Computed values

Within r2SCAN, the (010) surface of Li3Zn3ScTi5O16 (P21) (remark: may be polar) is found to have a surface energy γ of 1.20 J/m2. Sc3GaO6 (R-3) was studied in phonons at Γ and the response to a field (r2SCAN), where its low-frequency dielectric constant used as input to AMSET equals 13.9 and its effective polar phonon energy equals 85 meV. SrZnB₂O₅ (No. 5) was studied in r2SCAN, where its static dielectric constant equals 7.8. Within r2SCAN, ScHfTi₂Sb₂ (No. 107) is found to have an intermediate-to-maximum principal plasma frequency ratio of 0.77, a fraction of incident solar radiation absorbed by a flat surface of 47 %, a daylight transmittance at a film thickness of 200 nm of 0.00 %, a Q_LSP (−ε′/ε″) at 555 nm of 0.00, a reflectance at 555 nm of 48 % and a reflectance difference between polarizations at 555 nm of 5 points. A (010)-oriented surface of Sr₃Ga₂As₄ (No. 15) was studied in r2SCAN+rVV10, where its surface energy γ equals 0.65 J/m2. Within r2SCAN, Li2Pt3Ge (P4332) is found to have a magnetic moment per atom of 0.00 Bohr magnetons per atom. Within r2SCAN+rVV10, GeSe2 (R-3m) is found to have a compression modulus of 38 GPa. defect chalcopyrite ZnGa₂Te₄ was studied in DD-r2SCANH with spin-orbit coupling, where its theoretical electronic band gap equals 1.64 eV. In experiments on it, the band gap is 1.35 eV (defect chalcopyrite, 298 K).